Calculated properties

The reaction O-H* + O-Hf(NEtMe)3* → (O)2Hf(NEtMe)2* + HNEtMe (later ligand exchange; following O-H* + Hf(NEtMe)4 → O-Hf(NEtMe)3* + HNEtMe; the grafted Hf is bonded to two O of the surface) on hydroxylated monoclinic HfO2(-111), with 2.3 terminal OH and 2.3 bridging OH per nm² (1.31 nm² cell) was studied in r2SCAN+rVV10, where its Bader charge on the reacting O atom in the transition state equals -1.30 e, its Bader charge on the reacting H atom in the transition state equals 0.57 e and its Bader charge on the reacting N atom in the transition state equals -1.23 e.